Simulation summary

With r2SCAN+rVV10, we obtain for an Immm V3B4 (001)/Pm-3m ScPt (110) junction a work per unit area to separate the interface into two free surfaces of 3.39 J m⁻², a minimum interfacial distance of 2.44 Å and a work function difference (V3B4 minus ScPt) of 0.35 eV.
With r2SCAN+rVV10 with HSE06 band edges, we obtain for F-43m ScAuSn (110) covered by Pm-3m SrTiO3 (110) a valence band offset of SrTiO3 with respect to ScAuSn of -3.39 eV and a conduction band offset of SrTiO3 with respect to ScAuSn of -0.21 eV.
Calculations on P-6m2 MoP(10-10) on I41/a BaAu2O4(101) with r2SCAN+rVV10 (remark: this method failed a lab check: work of separation) yield a work per unit area to separate the interface into two free surfaces of 1.66 J m⁻².
With r2SCAN+rVV10 with HSE06 band edges, we obtain for Fd-3m La2Hf2O7 (110) covered by Pnma LaGaO3 (001) a valence band offset of LaGaO3 with respect to La2Hf2O7 of -0.30 eV and a conduction band offset of LaGaO3 with respect to La2Hf2O7 of -0.70 eV.